Simulation summary

According to HSE06 on r2SCAN geometries, Ta on Si's site at the perfect screw dislocation in SiC (F-43m) (Burgers vector 1/2⟨110⟩, line along ⟨110⟩, core structure: glide set, reconstructed with a double period, one defect per 12.3 Å of line) (remark: the same calculation in r2SCAN missed its lab check in Si) has an Eb to the dislocation (q = +1, Eb > 0 attractive) of 1.23 eV.

At the PBEsol level, diffusion of the pair of substitutional O and a vacancy on N sites along the Σ5 (310)[001] symmetric tilt grain boundary in rock-salt TiN (remark: not checked against measurements) shows a diffusion barrier along [001] of 3.23 eV, a diffusion barrier along [1-30] of 2.82 eV, a lowest-direction migration energy relative to bulk of -0.54 eV and a migration barrier in the easiest direction minus the bulk's, plus the segregation energy of -1.58 eV.

At the harmonic transition-state theory on r2SCAN+rVV10//rev-vdW-DF2 level, the reaction IrF6* + H* → IrF5* + HF* on Si-terminated IrSi(011) (axes b < a < c) precovered with 10.2 H per nm² (1.57 nm² of surface per periodic cell) (remark: the same calculation in rev-vdW-DF2 missed its lab check on clean surfaces' barriers; the barrier may be too low, as DFT didn't follow the whole path; DFT didn't follow the whole path; may be too fast, as any rise to the separated fragments isn't counted; further bonds break past the saddle) shows a log10 of the forward rate constant in s⁻¹ at 200 °C, per site at unit coverages of -6.1, a log10 of the forward rate constant in s⁻¹ at 300 °C, per site at unit coverages of -2.5 and a log10 of the forward rate constant in s⁻¹ at 400 °C, per site at unit coverages of 0.0.

According to rev-vdW-DF2, an antiparallel heterostructure with CdI2-type ZnBr2 as the upper layer and SnSe2 as the lower layer, AbC AcB stacked (stacking notation starts at the bottom, capitals mark anions, common in-plane lattice imposed on the layers) (remark: not checked against measurements; sensitive to the choice of valence shells) has an interlayer spacing d (between the facing atomic planes) of 3.179 Å.

According to RPBE//rev-vdW-DF2, the bond-breaking step CH3CH(CH3)OH* → CH3CH(CH3)O* + hydrogen adatom on ruthenium (0001) with a preadsorbed PF3 density of 2.9 nm⁻² (1.02 nm² of surface per periodic cell) has a forward barrier Ea,fwd, referenced to the adsorbed reactant of 0.99 eV and a change in apparent activation energy relative to the clean surface, both measured from the gas phase of 0.12 eV.

According to HSE06, a B antisite on the N site (BN) in zinc-blende BN (charge +1, spin 1/2, about Cs symmetry, nucleus: B with 3 N at 1.52 to 1.54 Å and 1 B at 1.73 Å, 1.73 Å from the atom with the most spin) (remark: the ground state is unsure; in a test radical the isotropic part was over 25% off the all-electron value) has a ¹¹B Fermi contact term A_iso of 56.3 MHz and a dipolar hyperfine coupling T of ¹¹B (A∥ = a_iso + 2T) of 23.2 MHz.

At the ωB97X-D3(BJ) level, the first-order saddle point on the gas-phase ligand-exchange pathway from NbI5 + SiH2Cl2 to NbHI4 + SiHCl2I (singlet pathway) shows a breaking Nb–I bond length of 2.88 Å, a breaking-bond Nb-I MBO of 0.68, a breaking Si–H bond length of 1.65 Å, a breaking-bond Si-H MBO of 0.37, a length of the developing niobium–hydrogen bond of 1.80 Å and a Mayer bond order between the bond-forming Nb and H atoms of 0.48.

According to TASK, an O vacancy with added N near the interface of HfO2 on GaN(0001) (0.8 Å into the amorphous HfO2 from interface 1, the Ga face, (0001), of GaN against HfO2) (remark: one site in one model; shallow levels aren't counted; includes a wider rearrangement of the stack; a more oxidized form may be more stable) has an equilibrium trap charge state with the Fermi level at Ev of GaN of 3 e and a q(EF = E_CBM), GaN of -1 e.

According to r2SCAN, TiAl3 (I4/mmm, #139) (tI8 D0₂₂, stretched along [001] under uniaxial stress) has a Ti-Al bond length (most elongated bond of this type) under a tensile strain of 0% of 2.869 Å, a Ti-Al bond length (most elongated bond of this type) under a tensile strain of 1% of 2.883 Å, a Ti-Al bond length (most elongated bond of this type) under a tensile strain of 2.5% of 2.904 Å, a Ti-Al bond length (most elongated bond of this type) under a tensile strain of 5% of 2.942 Å, a Ti-Al bond length (most elongated bond of this type) under a tensile strain of 7.5% of 2.980 Å and a Ti-Al bond length (most elongated bond of this type) under a tensile strain of 10% of 3.020 Å.

At the HSE06-D3(BJ)//r2SCAN+rVV10 level, the etch step (*Ge)2(*GeBr)GeBr + H(g) → (*Ge)(*GeBr)GeHBr + *Ge• (H• breaking the Ge-Ge back bond) on Ge(100)-(2×1), with one Br on each dimer atom (1.28 nm² cell) (remark: its k-points omit Γ, so the gap may be too wide) shows a calculated electronic gap of the starting thin slab model, counting surface states of 1.64 eV, a HOMO level of the slab before the etch step (E_vac = 0) of -6.30 eV, a slab conduction band minimum (CBM) including surface states, relative to vacuum, before reaction of -4.66 eV and a calculated energy gap Eg of the thin slab with its surface states after reaction, before product desorption of 0.73 eV.

According to LAK on r2SCAN geometries, an In atom (neighbours O at 2.07, 2.10, 2.12 and 2.20 Å; nearest metal In at 3.13 Å; 2.05 Å from the defect) with the most spin in its sphere at an O vacancy with one H 3.6 Å away (charge 0; as H on metal; the missing O was bonded to 1 In, 1 Ga and 1 Zn; the metals nearest to the vacant site are In at 1.9 Å, In at 2.0 Å, In at 2.1 Å, In at 3.3 Å and In at 3.8 Å) in a-In–Ga–Zn–O with cation ratio In:Ga:Zn = 2:1:2 (remark: not checked against measurements; a learned potential made the glass; the isotropic part lacks core polarization; this form is never the stable one in HSE06) has a ¹¹⁵In isotropic hyperfine coupling constant of 1855 MHz, a smallest-magnitude eigenvalue of the In-115 hyperfine matrix of 1797 MHz, a ¹¹⁵In A-tensor principal value (middle by absolute value) of 1800 MHz and a ¹¹⁵In hyperfine coupling tensor principal component (largest in magnitude) of 1968 MHz.

According to optB86b-vdW, a bilayer of PtSSe (Se-Pt-S from the bottom) on GaS in AbbA BcA stacking (sites lettered from the bottom, anions in capitals, strained to a common lattice) (remark: not checked against measurements) has an electrostatic potential jump from the vacuum below to the vacuum above of -864.7 mV, an interlayer shear phonon frequency with the layers treated as rigid of 15.1 cm^-1 and an interlayer breathing mode of rigid layers of 26.9 cm^-1.

At the r2SCAN ΔSCF on HSE06 geometries level, an O atom (bonded to 2 Si at 1.61 Å with an angle of 146°; 3.5 Å from the defect's centre; 5.0 Å into the amorphous SiO2 from the interface) at an O vacancy (charge 0; 3.4 Å into the amorphous SiO2 from the interface) in a stack of SiO2 on Si0.75Ge0.25(110) strained to Si (remark: atoms' shifts narrowly missed their lab check; one small model of the interface) shows an O 1s core-level shift relative to the same atom in the defect-free structure of -0.12 eV.

At the rev-vdW-DF2 level, the decomposition step of surface-bound cyclic CCHCHCHCH to cyclic CCCHCHCH plus adsorbed H on Rh(100) (remark: this method missed its lab check) shows a forward barrier Ea,fwd, referenced to the adsorbed reactant of 0.60 eV.

According to ωB97M-V/C-PCM//B3LYP-D4, the wet step in which water, helped by H3PO4, hydrolyses the Si-O bond of SiH(CH3)2-OSiH3 (silylated oxide or low-k film cluster model) in aqueous solution (3 extra explicit H2O, [etchant] = 1 M, associative pathway) (remark: this method missed its lab check; in ωB97M-V/SMD it lies below a neighboring minimum, so is no barrier from that side) has a free energy of the second transition state (Si–O bond breaking and hydrogen transfer) with respect to the isolated reactants at 25 °C of 103.0 kJ mol⁻¹.

At the r2SCAN-D4//ωB97X-D3(BJ) level, an intermediate of the gas-phase ligand exchange Ir(acac)(cod) + Al(CH3)2Cl → Ir(cod)Cl + Al(acac)(CH3)2 (singlet, with both the old and the new bonds; acac: acetylacetonate, cod: 1,5-cyclooctadiene) (remark: not checked against measurements) shows an enthalpy at 298 K with respect to the infinitely separated reactants of -88.6 kJ mol⁻¹.

At the PBEsol on r2SCAN geometries level, Os impurity in VN (P-6m2, #187) (rich limits from the elemental reference phases or the onset of spontaneous vacancy formation, neglecting secondary compound phases) (remark: the same calculation in r2SCAN missed its lab check) shows an equilibrium activation energy for diffusion by the V vacancy mechanism, relative to its most stable site (V-rich limit) of 7.34 eV and an activation energy for V-vacancy-mediated diffusion at equilibrium under N-rich conditions, referenced to the most stable site of 4.58 eV.

According to HSE06, W on Al's site in InAl3P4 (P-43m) (an ordered alloy) (remark: spin-orbit coupling matters here, and is left out; less sure for a partly filled d or f shell; the host's gap may be too narrow) has a (+/0) defect level above the top of the valence band of 1.44 eV, a (+/0) defect level below the bottom of the conduction band of 0.97 eV, a (0/−) defect level above the top of the valence band of 2.11 eV and a (0/−) defect level below the bottom of the conduction band of 0.30 eV.

According to ωB97M-V//ωB97X-D3(BJ), gas-phase ligand exchange between SiBr4 and TiCl4 to form SiBr3Cl and TiBrCl3 (remark: not checked against measurements) has a 298 K reaction enthalpy of -5.2 kJ mol⁻¹, a ΔG_rxn (100 °C, 1 bar) of -13.8 kJ mol⁻¹, a ΔG_rxn (200 °C, 1 bar) of -16.1 kJ mol⁻¹, a ΔG_rxn (300 °C, 1 bar) of -18.5 kJ mol⁻¹ and a ΔG_rxn (400 °C, 1 bar) of -20.8 kJ mol⁻¹.

According to r2SCAN molecular dynamics, the recoil ejection of Si(CH3) from the surface of α-cristobalite SiO2(101) with 4.9 Si-CH3 per nm² (single trajectory, 27.35 eV kick to the whole Si(CH3) group along the outward normal (3 Si-O surface bonds, Si 2.42 Å below the topmost atom), 1.63 nm² cell at 0 K, fragment taken as the kicked atoms with the ligands they carried, less any lost on the way) has an inward force on the departing fragment at 259.41 fs of 1.94 eV/Å and an inward force on the departing fragment at 302.91 fs of -0.91 eV/Å.

At the r2SCAN level, a Si vacancy with added 3 H near the interface of nitrided SiO2 on 4H-SiC(11-20) (4H-SiC side, 2.2 Å from interface no. 1) (remark: one site in one model; the defect moves or rebonds away from this site; not checked against measurements) shows a binding energy (positive if bound) relative to 3 free H atoms (Fermi level at the VBM of 4H-SiC) of 9.97 eV.

At the r2SCAN level, an O atom (bonded to 4 Zn; 3.14 Å from the defect) at an O vacancy (charge +2; the missing O was bonded to 1 Ga and 3 Zn; nearest metals Ga at 2.1 Å, Zn at 2.4 Å, Zn at 2.4 Å, Zn at 2.6 Å and Zn at 3.3 Å) in amorphous oxide of Ga and Zn in the atomic ratio 1:2 (remark: such values missed their lab check; a learned potential made the glass; includes a lasting rearrangement of the glass; the sign means little, as η is near 1) shows a ¹⁷O C_Q of 1.68 MHz and an asymmetry parameter η of the electric field gradient tensor of 0.96.

According to PBEsol, Cr interstitial migration in CaF2 (Fm-3m, #225) (path: the lowest for long-range travel, charge +1) (remark: depends on the cell's size; the supercell may bias an open shell's anisotropy; not checked against measurements) has a biaxial strain sensitivity of the activation energy for migration, (001) plane, tension positive, signed minimum over orientations of -110 meV/%, a rate of change of the diffusion barrier with equibiaxial tensile strain in the (001) plane, highest value over orientations of -84 meV/%, a smallest signed change in migration barrier per unit tensile strain over all orientations, uniaxial stress along [110] of -111 meV/% and an upper limit over orientations of the slope of hopping barrier versus tensile strain, uniaxial loading along [110] of 68 meV/%.

At the rev-vdW-DF2 level, the atomic-Cl-covered Al-terminated D023-ZrAl3(110) surface (1.47 nm² of surface per periodic cell) (remark: not checked against measurements; the surface itself rearranges; at best metastable in rev-vdW-DF2; may be far too high, as forms that rebuild the surface were set aside) shows an integral formation energy per adsorbate at 11.6 nm⁻², referred to gaseous Cl2 of -2.04 eV.

According to PBEsol, the band of the Mo-Cl stretch of Cl bonded to Mo (one mode per cell) at the reacting site after the step MoCl5 → MoCl4* + Cl* on bare m-HfO2(-111) (cell covering 1.3 square nanometres) (remark: not checked against measurements; the product may have lower forms) has an absolute IR intensity A per cell (E-field perpendicular to the surface) of 55 km/mol.

According to PBEsol, N diffusion along the Σ3 (111)[1-10] symmetric tilt grain boundary in fcc Ir (remark: the same calculation in r2SCAN missed its lab check) has a segregation energy relative to the most stable site in bulk Ir (negative = favourable) of -0.09 eV.

At the r2SCAN molecular dynamics level, the recoil ejection of AlF from the surface of fluorinated α-Al2O3(0001), with 15.3 bridging F per nm², then modified (O replaced by 2 F: 0.7 per nm²) (kick along the outward normal to the group AlF as a whole with ligands that it shared with its neighbours, which has 2 Al-O, 3 Al-F and 1 F-Al bonds to the surface and whose Al lies 3.50 Å below the highest atom, 1.37 nm² cell at 0 K, one trajectory after a recoil of 13.75 eV) (remark: may be off, as the trajectory didn't conserve energy well) shows a polar angle of the Al2F6 flight direction upon escape from the surface of 38 °, an E∥ of Al2F6 as it clears the surface of 0.24 eV, a rovibrational kinetic energy of Al2F6 as it clears the surface of 2.66 eV, a slab KE as the Al2F6 fragment clears the surface of 1.67 eV and a maximum displacement magnitude among slab atoms when the Al2F6 has just cleared the surface of 0.53 Å.

According to LDA, zinc blende AlN with Ga on 16.7% of the cation sites and Lu on 16.7% of the cation sites (stress-free, one quasi-random Al32Ga8Lu8N48 cell) (remark: not checked against measurements) has an E − Ewz of 49.4 meV per formula unit.

According to LDA on r2SCAN+rVV10 geometries, a free-standing (-111) film of 6 cation layers cut from monoclinic (P21/c) ZrO2 (with 2 H2O taken up on each face, doped with 1 Ge for Zr per 44 Å² cell, dopants in the middle layers) (remark: not checked against measurements) has an energy to incorporate germanium from rutile-structured GeO2 while expelling monoclinic ZrO2 of 1.061 eV per Ge.

According to binary-encounter-Bethe (BEB) theory on G0W0 levels//ωB97X-D3(BJ), gaseous GeF2I2 (name: difluorodiiodogermane) (remark: not checked against measurements) has a total ionisation cross section σ_ion for 12 eV electrons of 0.735 Å², a total ionisation cross section σ_ion for 15 eV electrons of 2.86 Å², a total ionisation cross section σ_ion for 20 eV electrons of 6.30 Å², a total ionisation cross section σ_ion for 30 eV electrons of 10.9 Å², a total ionisation cross section σ_ion for 50 eV electrons of 14.1 Å² and a total ionisation cross section σ_ion for 70 eV electrons of 14.6 Å².

At the collision-limit rate theory on CCSD(T)//ωB97X-D3(BJ) level, the reaction of ScBr3 with H2O2 to form Sc(OOH)Br2 and HBr in the gas phase (remark: the same calculation in ωB97M-V missed its lab check on rates; no saddle was found, and the real rate may be far lower) shows a log10 of the upper-bound bimolecular rate constant in cm³/(molecule·s) at 100 °C (high-pressure limit) of -9.4, a log10 of the upper-bound bimolecular rate constant in cm³/(molecule·s) at 200 °C (high-pressure limit) of -9.4, a log10 of the upper-bound bimolecular rate constant in cm³/(molecule·s) at 300 °C (high-pressure limit) of -9.3 and a log10 of the upper-bound bimolecular rate constant in cm³/(molecule·s) at 400 °C (high-pressure limit) of -9.3.

According to PBEsol ΔSCF on r2SCAN+rVV10 geometries, a surface Ga atom (bonded to 3 As, and to Cl of the adsorbate; 0.7 Å below the adsorbate-free surface's top heavy atom) beside intact adsorbed Cl2 on bare (110) face of In0.5Ga0.5As (adsorbed at a surface density of 0.69 × 10¹⁴ per cm²) (remark: its lab check passed, but had no case like this; the alloy is an ordered stand-in; its calibration, in a metal, may not carry over; at best metastable, as a reacted form is lower) has a binding energy Eb of the gallium 2p3/2 level with respect to the vacuum level of the surface without adsorbates (calibrated to one measured line) of 1121.86 eV.